1. orthorhombic Mn3Al4 [No. 71]: r2SCAN root-mean-square Fermi velocity 3.20 10⁵ m/s, plasma frequency along a 2.39 eV, plasma frequency along b 3.89 eV, plasma frequency along c 3.00 eV
2. orthorhombic CaCu2Al5 [No. 71]: r2SCAN root-mean-square Fermi velocity 8.29 10⁵ m/s, plasma frequency along a 6.18 eV, plasma frequency along b 4.75 eV, plasma frequency along c 4.59 eV